First-principles data

With r²SCAN+rVV10, we obtain for the etch step (*O)3Si(CH3) + Cl(g) → (*O)3Si(CH2•) + HCl(g) (Cl• taking H) on α-cristobalite SiO$_2$(101) slab terminated by 4.9 single Si–OH groups per nm² of surface (simulation cell of 1.63 nm²) (remark: this method missed its lab check on barriers; semilocal DFT tends to lower or remove radicals' barriers) a ΔE‡ relative to the adsorbed reactants of 0.04 eV and a ΔE$_{overall}$ (maximum of later-state minus earlier-state energy, incl. desorption) of 0.35 eV.
Calculations on the etch step (*Ge)GeF3 + HF(g) + NH3(g) → *GeH + GeF4(g) + NH3(g) (HF breaking the last Ge-Ge back bond, with NH3 as the proton's relay; once the site has reacted with 2 HF) on (111) surface of germanium with every outermost atom terminated by a single hydrogen atom (simulation cell of 1.25 nm²) with RPBE//r²SCAN+rVV10 (remark: r2SCAN+rVV10 missed its lab check on barriers; a higher saddle may lie on the way; a lower path may exist; the saddle covers only a later part of the step) yield a ΔE‡ relative to the adsorbed reactants of 1.10 eV and a TS energy relative to isolated reactants of 0.54 eV.